Simulation summary

1. a-SiO₂ surface at a coverage of 4.1 OH/nm², band of the rock of CH2 bonded to C and Si (mixed with the rock of CH3 bonded to C; one mode per cell) at the reacting site after the step O-H* + Si(nPr)Cl3 → O-Si(nPr)Cl2* + HCl, 1.5 nm² per periodic cell: r2SCAN+rVV10 (remark: such values missed their lab check in r2SCAN+rVV10; one small patch, and a learned potential made the glass; the product may have lower forms) harmonic normal-mode frequency 813 cm⁻¹
2. β-Si₃N₄(0001) covered with NH₂ (6.0 nm⁻²) and NH (6.0 nm⁻²), band of the N-H stretch of weakly hydrogen-bonded NH bonded to two Si (mixed with the N-H stretch of hydrogen-bonded NH bonded to two Si; one mode per cell) at the reacting site after the step Mo(CO)6 → Mo(CO)5* + CO, 1.5 nm² per periodic cell: rev-vdW-DF2 (remark: such values missed their lab check in r2SCAN+rVV10; the product may have lower forms) harmonic normal-mode frequency 3362 cm⁻¹
3. adsorbate-free Ru(0001), band of the C-C stretch of CH bonded to two C and Ru (mixed with the bend of CH bonded to two C and Ru; the 3rd highest in wavenumber of 4 such; one mode per cell) at the reacting site after the step aniline → NHPh* + H* (aniline dissociates at a bond to H), 1.0 nm² per periodic cell: DFT-PBEsol (remark: such values missed their lab check in r2SCAN+rVV10; the product may have lower forms) harmonic normal-mode frequency 958 cm⁻¹
4. H-covered 4H-SiC(0001) with bilayer steps, band of the bend of CH bonded to three Si (4 modes per cell) at the reacting site before the step H* + H* → H2(g) (at two neighbouring atoms of a step's edge (C-H and C-H); with very narrow terraces), 2.6 nm² cell: rev-vdW-DF2 harmonic freq. (intensity-weighted avg.) 937 cm⁻¹
5. gaseous N2H2⁺, doublet, cation of: diazene: ωB97X-D3(BJ) harmonic vibrational wavenumber (mode 1 of 6, in increasing order) 899 cm⁻¹, harmonic vibrational wavenumber (mode 2 of 6, in increasing order) 1013 cm⁻¹, harmonic vibrational wavenumber (mode 3 of 6, in increasing order) 1212 cm⁻¹, harmonic vibrational wavenumber (mode 4 of 6, in increasing order) 2049 cm⁻¹, harmonic vibrational wavenumber (mode 5 of 6, in increasing order) 3236 cm⁻¹, harmonic vibrational wavenumber (mode 6 of 6, in increasing order) 3253 cm⁻¹
6. Si(100)-(2×1):H with one H bonded to each Si of every dimer, gain peak (mostly the antisymmetric deformation of CH3 bonded to N; the lower in wavenumber of 2 such) in the infrared difference spectrum (after less before, reacting groups only, field normal to the surface, 20 cm-1 line width) of the step Si-H* + Hf(NEtMe)4 → Si-Hf(NEtMe)3* + HNEtMe, 1.2 nm² per periodic cell: r2SCAN+rVV10 (remark: the product may have lower forms) harmonic normal-mode frequency 1466 cm⁻¹
7. H/Si₀.₅Ge₀.₅(100)-(2×1) with two H per dimer (one on each atom), band of the bend of SiH bonded to three Ge (2 modes per cell) at the reacting site after the step Si-H* + Hf(NMe2)4 → Si-Hf(NMe2)3* + HNMe2, 1.2 nm² per periodic cell: r2SCAN+rVV10 (remark: one random arrangement of the alloy; the product may have lower forms) harmonic freq. (intensity-weighted avg.) 610 cm⁻¹, harmonic frequency with H replaced by D 453 cm⁻¹
8. gaseous CClI2, name: chlorodiiodomethyl radical: ωB97X-D3(BJ) harmonic vibrational wavenumber (mode 1 of 6, in increasing order) 122 cm⁻¹, harmonic vibrational wavenumber (mode 2 of 6, in increasing order) 153 cm⁻¹, harmonic vibrational wavenumber (mode 3 of 6, in increasing order) 186 cm⁻¹, harmonic vibrational wavenumber (mode 4 of 6, in increasing order) 311 cm⁻¹, harmonic vibrational wavenumber (mode 5 of 6, in increasing order) 794 cm⁻¹, harmonic vibrational wavenumber (mode 6 of 6, in increasing order) 906 cm⁻¹
9. InGaZnO₄ in P2/m, monoclinic, N_O–Al_Ga complex, Ga and Zn ordered in rows, charge +2, C1 but nearly Cs symmetry, local vibrational mode: the highest of 4 found about its light atoms, mainly a stretch of O-N: PBEsol at r2SCAN's lattice (remark: its lab check passed, but had no case like this; the defect has a further local mode, which wasn't calculated) mode frequency (harmonic) 986 cm⁻¹
10. hydroxylated monoclinic HfO₂(1̄11) with terminal and bridging OH densities of 2.3 and 2.3 nm⁻² respectively, band of the antisymmetric Hf-O stretch of O bonded to two Hf (mixed with the skeletal bend at Hf bonded to seven O; one mode per cell) at the reacting site after the step O-H* + Hf(OMe)4 → O-Hf(OMe)3* + MeOH, 1.3 nm² per periodic cell: rev-vdW-DF2 (remark: such values missed their lab check in r2SCAN+rVV10; the product may have lower forms) harmonic normal-mode frequency 682 cm⁻¹
11. (3 NH₂ + NH₃)/GaN(0001) with one adsorbate atop every surface Ga, band of the rock of NH3 bonded to Ga (mixed with the wag of NH2 bonded to Ga; the higher in wavenumber of 2 such; 3 modes per cell), 1.0 nm² per periodic cell: r2SCAN+rVV10 (remark: the slab has an unscreened polarization field) harmonic freq. (intensity-weighted avg.) 933 cm⁻¹, harmonic frequency with H replaced by D 693 cm⁻¹
12. AlN(10-10), with one NH2 on each top Al and one H on each top N, band of the rock of CH3 bonded to C (mixed with the C-C stretch of CH3 bonded to C; N-C stretch of CH2 bonded to C and N; the 2nd highest in wavenumber of 3 such; 3 modes per cell) at the reacting site after the step N-H* + Hf(NEtMe)4 → N-Hf(NEtMe)3* + HNEtMe, 0.9 nm² cell: r2SCAN+rVV10 (remark: noisy force constants; the product may have lower forms) harmonic freq. (intensity-weighted avg.) 886 cm⁻¹, harmonic frequency with H replaced by D 729 cm⁻¹
13. BN in F-43m, interstitial N, charge -1, D2d symmetry, local vibrational mode: the highest of 2, mainly a stretch of N-N: DFT-r2SCAN mode frequency (harmonic) 1668 cm⁻¹, harmonic vibrational frequency with the defect's ¹⁴N replaced by ¹⁵N 1642 cm⁻¹, harmonic LVM frequency (¹⁵N instead of ¹⁴N on one atom 1.31 Å away from the defect nitrogen) 1642 cm⁻¹
14. ordered Hf₀.₅Zr₀.₅O₂ in Pc, monoclinic, Hᵢ–C_O complex, polar orthorhombic phase, Hf and Zr in alternate (001) planes, charge +1, at a 3-fold site of O, C1 symmetry, local vibrational mode: the 3rd highest of 4, a bend or wag of H across its bond to C: DFT-r2SCAN (remark: the structure may be metastable in r2SCAN) mode frequency (harmonic) 872 cm⁻¹, harmonic LVM frequency (defect carbon as ¹³C instead of ¹²C) 860 cm⁻¹
15. monoclinic ZrO₂, Oᵢ–Si_Zr complex, charge 0, at a 3-fold site of O, C1 symmetry, local vibrational mode: the highest of 2, mainly a stretch of O-O: DFT-r2SCAN (remark: its lab check passed, but had no case like this; the structure may be metastable in r2SCAN) mode frequency (harmonic) 960 cm⁻¹, harmonic vibrational frequency with ¹⁸O substituted for ¹⁶O at the defect O atom 933 cm⁻¹, harmonic vibrational frequency with one ¹⁶O atom 1.45 Å from the defect's O replaced by ¹⁸O 940 cm⁻¹
16. gaseous ZrOBr2, name: dibromooxozirconium: ωB97X-D3(BJ) harmonic vibrational wavenumber (mode 1 of 6, in increasing order) 27 cm⁻¹, harmonic vibrational wavenumber (mode 2 of 6, in increasing order) 72 cm⁻¹, harmonic vibrational wavenumber (mode 3 of 6, in increasing order) 176 cm⁻¹, harmonic vibrational wavenumber (mode 4 of 6, in increasing order) 250 cm⁻¹, harmonic vibrational wavenumber (mode 5 of 6, in increasing order) 348 cm⁻¹, harmonic vibrational wavenumber (mode 6 of 6, in increasing order) 1012 cm⁻¹
17. gaseous TaBr2, name: tantalum dibromide: ωB97X-D3(BJ) (remark: a ground state's spin is unsure) harmonic vibrational wavenumber (mode 1 of 4, in increasing order) 16 cm⁻¹, harmonic vibrational wavenumber (mode 2 of 4, in increasing order) 17 cm⁻¹, harmonic vibrational wavenumber (mode 3 of 4, in increasing order) 238 cm⁻¹, harmonic vibrational wavenumber (mode 4 of 4, in increasing order) 293 cm⁻¹
18. hydroxyl-covered (0001) face of alpha-Al₂O₃ with 15.3 bridged OH groups/nm², band of the bend of OH bonded to two Al (the 2nd highest in wavenumber of 3 such; one mode per cell) at the reacting site before the step O-H* + HfCl4 → O-HfCl3* + HCl, 1.4 nm² per periodic cell: r2SCAN+rVV10 (remark: such values missed their lab check in r2SCAN+rVV10; less sure, as it couples to atoms that were held) harmonic normal-mode frequency 811 cm⁻¹, harmonic frequency with H replaced by D 641 cm⁻¹
19. gaseous ClF3, name: chlorine trifluoride: ωB97X-D3(BJ) harmonic vibrational wavenumber (mode 1 of 6, in increasing order) 338 cm⁻¹, harmonic vibrational wavenumber (mode 2 of 6, in increasing order) 347 cm⁻¹, harmonic vibrational wavenumber (mode 3 of 6, in increasing order) 454 cm⁻¹, harmonic vibrational wavenumber (mode 4 of 6, in increasing order) 566 cm⁻¹, harmonic vibrational wavenumber (mode 5 of 6, in increasing order) 727 cm⁻¹, harmonic vibrational wavenumber (mode 6 of 6, in increasing order) 806 cm⁻¹
20. gaseous TiO(OH), name: hydroxooxotitanium: ωB97X-D3(BJ) harmonic vibrational wavenumber (mode 1 of 6, in increasing order) 120 cm⁻¹, harmonic vibrational wavenumber (mode 2 of 6, in increasing order) 413 cm⁻¹, harmonic vibrational wavenumber (mode 3 of 6, in increasing order) 437 cm⁻¹, harmonic vibrational wavenumber (mode 4 of 6, in increasing order) 685 cm⁻¹, harmonic vibrational wavenumber (mode 5 of 6, in increasing order) 1043 cm⁻¹, harmonic vibrational wavenumber (mode 6 of 6, in increasing order) 3988 cm⁻¹
21. 2H-MoS₂, Ta_Mo–O_S complex, 2H polytype, at the measured lattice, charge -1, Cs symmetry, local vibrational mode: the 2nd highest of 3: RPBE (remark: may lie within the host's longitudinal optical band) mode frequency (harmonic) 477 cm⁻¹
22. hydroxylated MgO(111), with 13.1 bridging OH per nm², loss peak (mostly the O-H stretch of OH bonded to three Mg) in the infrared difference spectrum (after less before, reacting groups only, field normal to the surface, 20 cm-1 line width) of the step O-H* + SiMe3(NMe2) → O-SiMe3* + HNMe2, 0.9 nm² per periodic cell: r2SCAN+rVV10 (remark: such values missed their lab check in r2SCAN+rVV10; the product may have lower forms) harmonic normal-mode frequency 3901 cm⁻¹
23. fully passivated Ge(100)-2×1 with one OH on each dimer atom along one side of the row and one H on each along the other, band of the O-H stretch of OH bonded to Ge (4 modes per cell), 1.3 nm² per periodic cell: DFT-PBEsol harmonic freq. (intensity-weighted avg.) 3652 cm⁻¹
24. gaseous RuOBr⁻, quintet, anion of: bromooxoruthenium: ωB97X-D3(BJ) harmonic vibrational wavenumber (mode 1 of 4, in increasing order) 95 cm⁻¹, harmonic vibrational wavenumber (mode 2 of 4, in increasing order) 97 cm⁻¹, harmonic vibrational wavenumber (mode 3 of 4, in increasing order) 207 cm⁻¹, harmonic vibrational wavenumber (mode 4 of 4, in increasing order) 851 cm⁻¹